Calculated properties

Formula	Case	Theory	Remark	Result
amorphous SiO2 with 4.1 OH per 100 Å² of surface	reaction [C5H9O2]* + Mo(CO)6 → [C5H9O2]Mo(CO)5* + CO at a full inhibitor layer of pivalic acid (bound by tBuCOOH + OH* → C5H9O2* + H2O; 2.8 per nm²), less one molecule per cell,, 1.45 nm² supercell, gas pressure 10 Pa	transition-state theory on HSE06-D3(BJ)//r2SCAN+rVV10	not checked against measurements; an unconfirmed saddle; one patch of a glass that a learned potential made; the slab has a lower form; with estimated vibrations	kB T² d ln k/dT for the reaction from the adsorbed state at 250 °C 1.34 eV; log10 k_fwd (k_fwd in s⁻¹, adsorbed reactant) at 250 °C -0.3; base-10 logarithm of the reverse rate coefficient in s⁻¹ at 250 °C 8.9; log10 of the reaction probability per surface collision at 250 °C -10.6
amorphous Si3N4 film surface with NH2 and NH site densities of 4.3 and 4.3 nm⁻², respectively	reaction [C6H3N3]H* + RuO4 → [C6H3N3]ORuO2(OH)* at a full inhibitor layer of benzotriazole (bound by benzotriazole + NH2* → C6H4N3* + NH3; 3.4 per nm²), less one molecule per cell,, 1.16 nm² supercell, gas pressure 10 Pa	transition-state theory on r2SCAN+rVV10	not checked against measurements; its edge-sharing tetrahedra may be unusually reactive; one patch of a glass that a learned potential made; the slab has a lower form; with estimated vibrations	kB T² d ln k/dT for the reaction from the adsorbed state at 250 °C 1.01 eV; base-10 logarithm of the Arrhenius A factor for reaction from the adsorbed precursor state in s⁻¹ at 250 °C 11.9; log10 k_fwd (k_fwd in s⁻¹, adsorbed reactant) at 250 °C 2.2; base-10 logarithm of the reverse rate coefficient in s⁻¹ at 250 °C -5.5; log10 of the reaction probability per surface collision at 250 °C -7.6
pristine W(110)	reaction RuCpEt(CO)2 → C9H9O2Ru* + H* (by C-H scission; RuCpEt(CO)2 = dicarbonyl(cyclopentadienyl)(ethyl)ruthenium), 1.13 nm² supercell, gas pressure 10 Pa	transition-state theory on r2SCAN+rVV10	this method missed its lab check on sticking probabilities	kB T² d ln k/dT for the reaction from the adsorbed state at 250 °C 0.10 eV; base-10 logarithm of the Arrhenius A factor for reaction from the adsorbed precursor state in s⁻¹ at 250 °C 13.1; log10 k_fwd (k_fwd in s⁻¹, adsorbed reactant) at 250 °C 12.2; base-10 logarithm of the reverse rate coefficient in s⁻¹ at 250 °C 4.3; log10 of the reaction probability per surface collision at 250 °C 0.0
TiN(111) terminated by a full O overlayer where the next N plane would sit, with one H per three O	reaction O-H* + Hf(NO3)4 → O-Hf(NO3)3* + HNO3, 0.93 nm² supercell, gas pressure 10 Pa	transition-state theory on rev-vdW-DF2//r2SCAN+rVV10	this method missed its lab check on sticking probabilities; a lower path may exist; includes a rearrangement of the surface	kB T² d ln k/dT for the reaction from the adsorbed state at 250 °C 1.24 eV; log10 k_fwd (k_fwd in s⁻¹, adsorbed reactant) at 250 °C 1.8